Calculated properties

crystal	symmetry	case	functional	remark	result
tetragonal Ga₄SrY	I-4m2	(100) slab, 8.4 Å slab	mBEEF	doubtful: it includes the strain energy of another functional's geometry	γ_surf 1.0 J/m^2
Cu8Li5Zn	C2/m	-	DFT-PBEsol	-	longitudinal acoustic velocity (polycrystalline average) 4.632 km s⁻¹; v_t (polycrystal) 2.380 km s⁻¹; elastic-constant Debye temperature T_D 347.7 K
tetragonal Ca₄GeS₅	I4	(100) slab, 13.3 Å slab	DFT-PBEsol	-	ionisation energy 4.3 eV
orthorhombic AgAl₆NiTi₄	Imm2	neutral Ag_Ti (next to 8 Al, 2 Ni and 2 Ti), 24-atom simulation cell	DFT-HSE06	-	density of states within about 0.4 eV of the Fermi energy 0.489 states/eV per atom
AlCuPt	-	thin film exposing the (110) face, ~8 Å thick, outermost Cu replaced by Ni	PBEsol+DMFT	-	largest screened d-shell local moment in the paramagnetic phase 0.341 μB; largest instantaneous d-shell magnetic moment 1.014 μB; m*/m_band 1.555
monoclinic Al₂Ti	C2/m	Pb_Ti, on 1 of 18 sublattice sites	rMS-RPBEl	-	density of states within about 0.4 eV of the Fermi energy 0.483 states/eV per atom
SrLa2ZrO6	R3	neutral La vacancy (site 1 of 2), 70-atom cell, from the pure elements	DFT-r2SCAN	-	E_f 12.3 eV
orthorhombic TiV₃	Cmcm	(001) slab, 8.4 Å slab	DFT-r2SCAN	-	work function Φ 4.6 eV